Calculated properties

We ran r2SCAN molecular dynamics on the recoil ejection of F from the surface of initially bare Al(110), then modified (added F: 13.3 per nm²) (kick along the outward normal to the F atom, which has 1 F-Al bond to the surface and is outermost, 0.90 nm² cell at 0 K, one trajectory after a recoil of 9.392 eV) and found that its magnetic moment within the F's atomic spheres (at 5.65 fs) is 0.00 μB, its magnetic moment within the F's atomic spheres (at 11.98 fs) is 0.00 μB, its magnetic moment within the F's atomic spheres (at 18.04 fs) is 0.00 μB, its magnetic moment within the F's atomic spheres (at 26.5 fs) is 0.28 μB, its magnetic moment within the F's atomic spheres (at 36.17 fs) is 0.38 μB and its magnetic moment within the F's atomic spheres (at 48.54 fs) is 0.40 μB.